1. decomposition of Ni(PF3)4* to Ni(PF3)3* + PF3* on PF3-covered Ni/Si-terminated NiSi(111) at 1.9 PF3/nm², slab cell with a surface area of 1.54 nm²: rev-vdW-DF2 Ni-P bond length in the transition state (breaking bond) 2.35 angstrom, imaginary frequency of the transition state (magnitude, rigid slab) 37 cm⁻¹, total net Bader charge of the adsorbed species in the TS geometry -0.31 e, zero-point energy contribution to the forward activation barrier -0.04 eV